Crystal	Symmetry	Method	Remark	Electron mean free path λ along a at 295 K, from the ρλ product and the phonon-limited resistivity [nm]	Electron mean free path in the c direction at 295 K, as the ρλ product over the electron-phonon resistivity [nm]	Current-weighted electron mean free path along the a axis at 295 K [nm]	Electron mean free path along [001], weighted by contribution to the current, at 295 K [nm]
YNi2Si2	I4/mmm	r2SCAN with spin–orbit coupling + Boltzmann transport	the same calculation in r2SCAN missed its lab check	5.55	7.16	6.87	8.11